Simulation summary

We ran PBE on the (001) surface of SrSi2 (P4132) (4.9 Å film) (remark: doubtful: it includes the strain energy of another functional's geometry) and found that its surface formation energy is 0.85 J/m2.

When the δ′-NbN(10-10) surface (P63/mmc, no. 194) (10.3 Å film) is calculated with optB88-vdW, the electronic DOS in a window of about ±0.2 eV centered on the Fermi energy is 0.493 states/eV per atom.

When the (001) surface of MnP-type NiSi (Pnma) (8.2 Å film) is calculated with vdW-DF-C09, the E_vac − E_F is 4.33 eV. Measurements on NiSi (Pnma) find a work function of 4.84 eV (approximate value).

When a sheet of WMoSe2Te2 (Pmn21) (2 layers) is calculated with r2SCAN+D3(BJ) (remark: doubtful), the E_vac − E_F is 4.50 eV.

When substitutional sulfur on the iodine site in tetragonal ScNaN2I2 (P4/mbm, no. 127) (12.5% S) is calculated with PBEsol, the electronic DOS in a window of about ±0.4 eV centered on the Fermi energy is 0.424 states/eV per atom.

When the trigonal Al2InP3(11-20) surface (P3m1, no. 156) (6.0 Å film) is calculated with PBE, the electron affinity χ is 4.89 eV.

We ran r²SCAN on the trigonal SnPb2S2Se(11-20) surface (P3m1, no. 156) (6.4 Å film) (remark: doubtful: it includes the strain energy of another functional's geometry) and found that its surface formation energy is 0.45 J/m2.

When Sb substituting for W in 2H-WSe2 (P63/mmc) (1 in 8) is calculated with PBE+D3(BJ), the lattice parameter a is 3.366 Å, the unit-cell parameter c is 12.63 Å, the average nearest-neighbor distance at the 6-coordinate dopant site is 2.676 Å and the relative variation of the volume per atom is 4.206 %.

We ran LDA on monoclinic Pt3PdGe4 (Pm, no. 6) and found that its electronic DOS in a window of about ±0.4 eV centered on the Fermi energy is 0.268 states/eV per atom and its E_mix (ref. PtGe and PdGe, both Pnma) is -8.661 meV atom⁻¹.

We ran AM05 on Ga substituting for Si in zinc-blende SiGe (F-43m) (12.5% Ga) and found that its theoretical largest gap near E_F is 0.324 eV and its theoretical HOMO-LUMO gap is 0.000 eV. In the lab, Si0.5Ge0.5 (alloy, amorphous) shows an optical gap of 1.45 eV (film, hydrogenated a-Si,Ge:H, about 50 at.% Ge, glow discharge, Tauc plot).

When a neutral fluorine interstitial in monoclinic Si2GeO6 (C2, no. 5) (36-atom cell) is calculated with r²SCAN, the theoretical largest gap near E_F is 4.260 eV and the theoretical HOMO-LUMO gap is 0.883 eV.

We ran PBE0@PBE on Ag4I3Br (Pm-3m) and found that its theoretical E_g is 1.90 eV.

When the (11-20) surface of SrCeO3 (P3m1) (5.7 Å film) is calculated with HSE06, the electron affinity χ is 1.41 eV.

When In substituting for Hf in HfSnS4 (P3m1) (1 in 4) is calculated with LDA (remark: doubtful: it includes the strain energy of another functional's geometry), the ΔE_sub is 4.61 eV.

When cubic ZnGd (Pm-3m, no. 221) is calculated with PBE, the electronic DOS in a window of about ±0.2 eV centered on the Fermi energy is 0.994 states/eV per atom, the mean carrier speed at the Fermi energy is 3.271 10⁵ m/s, the degree of spin polarisation around E_F is 9.91 % and the largest local spin magnetic moment μ_spin is 6.943 Bohr magnetons.

We ran PBEsol on the rhombohedral ordered YSc0.5In0.5N2(11-20) surface (R-3m, no. 166) (5.0 Å film) and found that its theoretical E_g is 0.30 eV.